Computed values

DFT (PBEsol) predicts that the (0001) surface of beta-Si3N4 (P63/m) (4.4 Å film) has an electron affinity (EA) of 4.64 eV. Measurements on Si3N4 (amorphous) find an electron affinity of 2.1 eV.
DFT-LDA predicts that Cd_Sb in copper manganese antimonide CuMnSb (No. 119) (1 out of 8) (remark: doubtful: it includes the strain energy of another functional's geometry) has a substitution energy of 0.67 eV.